Formula, Symmetry, System, Theory, Result
Re3S4Se2, P3m1, -, HLE17, density of electronic states g(E) within roughly 0.2 eV on either side of the Fermi level 0.919 states/eV per atom
FeMnPtAu5, Pmm2, -, DFT-HSE06, density of electronic states g(E) within roughly 0.2 eV on either side of the Fermi level 0.290 states/eV per atom; spin polarization near EF -12.48 %; largest local magnetic moment (spin contribution) 4.488 μ_B
tetragonal YZrPt2, P4/mmm, -, DFT-PBEsol, density of electronic states g(E) within roughly 0.2 eV on either side of the Fermi level 0.876 states/eV per atom; ⟨vF⟩ 4.546 10⁵ m/s; GH 36.33 GPa; VRH-averaged elastic modulus E 100.1 GPa; elastic constant C11 183.0 GPa; elastic constant C12 118.8 GPa
orthorhombic AlBiTe, Cmc2_1, -, DFT-HSE06, density of electronic states g(E) within roughly 0.2 eV on either side of the Fermi level 0.173 states/eV per atom
tetragonal MnCu4Al5, P4/mmm, -, DFT-r2SCAN, density of electronic states g(E) within roughly 0.2 eV on either side of the Fermi level 0.260 states/eV per atom; spin polarization near EF -8.41 %; largest local magnetic moment (spin contribution) 2.635 μ_B
monoclinic ordered Hf1.5Zr0.5C, Pm, -2% uniaxial strain along [010], DFT-r2SCAN, density of electronic states g(E) within roughly 0.2 eV on either side of the Fermi level 0.515 states/eV per atom; total energy per atom referenced to zero strain 4.772 meV per atom; longitudinal stress in uniaxial tension (+) or compression (−) -5.083 GPa
cubic CoFe2Si, Fm-3m, -, PBEsol+SOC, density of electronic states g(E) within roughly 0.2 eV on either side of the Fermi level 1.171 states/eV per atom; largest local magnetic moment (spin contribution) 1.661 μ_B; maximum on-site orbital magnetic moment (absolute value) 0.075 μ_B
Co2Cu3, R-3m, -, DFT-r2SCAN, density of electronic states g(E) within roughly 0.2 eV on either side of the Fermi level 0.459 states/eV per atom; spin polarization near EF -40.15 %; GH 71.63 GPa; VRH-averaged elastic modulus E 190.0 GPa; elastic constant C11 316.3 GPa; elastic constant C12 135.6 GPa